Crystal & Space group & System & Functional & Remark & Formation energy [eV] \\
\hline
Ti3GeO8 & Pm & neutral O vacancy (site 4 of 8), relative to the pure elements, supercell of 24 atoms & DFT (PBEsol) & - & 3.95 \\
Hg2SSe & P3m1 & neutral Se vacancy, referenced to the elemental phases, 36 atoms per supercell, biaxial ε∥ = -3% in (0001) & r²SCAN+D3(BJ) & doubtful: it includes the strain energy of another functional's geometry & 1.42 \\
LiTi2S4 & Fd-3m & neutral Ti-on-Li antisite defect, relative to the pure elements, supercell of 28 atoms & DFT (PBE) & doubtful: it includes the strain energy of another functional's geometry & 0.90 \\
TiGa3 & Pm-3m & neutral Ga-on-Ti antisite defect, 32-atom supercell, Ga-rich conditions & DFT (PBEsol) & doubtful & 0.46 \\
MgCoO2 & Pmn2_1 & neutral Co vacancy, relative to the pure elements, supercell of 32 atoms & r2SCAN meta-GGA & not the ground state; doubtful: it includes the strain energy of another functional's geometry & 1.85 \\
tetragonal MgF2 & - & neutral Mg vacancy, in-plane strain: -2.4% biaxial, plane: (001), cell size: 24 atoms, μ_Mg at the Mg-rich limit & MACE-MPA-0 (machine-learned potential) & - & 12.58 \\
TiTaCo3Al3 & P-4m2 & neutral Al-on-Ti antisite defect, relative to the pure elements, supercell of 32 atoms & MACE-MPA-0 (machine-learned potential) & - & 0.15 \\
Hf2W2AlC3 & P-3m1 & neutral W-on-Hf antisite defect (3-fold site), relative to the pure elements, supercell of 48 atoms & DFT (PBE) & - & 1.22 \\
ZnCd5Te6 & P31m & neutral Te vacancy (site 1 of 3), relative to the pure elements, supercell of 36 atoms & r²SCAN+D4 & doubtful: it includes the strain energy of another functional's geometry & 2.68 \\
W2Se3Te & P3m1 & neutral Se vacancy (site 2 of 3), relative to the pure elements, supercell of 24 atoms & DFT (PBE) & doubtful: it includes the strain energy of another functional's geometry & 2.91 \\
TiGaCl6 & - & neutral Cl-on-Ga antisite defect in a sheet, relative to the pure elements, supercell of 32 atoms & r2SCAN meta-GGA & doubtful: the cell isn't fully relaxed & 4.11 \\
TaMoN2 & P-3m1 & neutral Ta vacancy, relative to the pure elements, supercell of 36 atoms & SevenNet-0 (machine-learned potential) & - & 0.86 \\
anatase-type ZrO2 & I4_1/amd & neutral Zr vacancy, 30-atom supercell, Zr-rich conditions & DFT-LDA & doubtful: it includes the strain energy of another functional's geometry & 18.82 \\
WMoTe4 & P-6m2 & neutral Mo-on-W antisite, under -1.5% of biaxial strain in the (0001) plane, 24-atom cell, from the pure elements & PET-OMAD-S (machine-learned potential) & doubtful: it includes the strain energy of another functional's geometry & -0.60 \\
PbSnSSe & Pmm2 & neutral Pb-on-Sn antisite, 32-atom cell, from the pure elements & DFT (PBE) & - & -0.34 \\
delta-Pd2Al3 & P-3m1 & neutral Pd vacancy, 30-atom cell, Al-rich & TPSS & doubtful: it includes the strain energy of another functional's geometry & 0.89 \\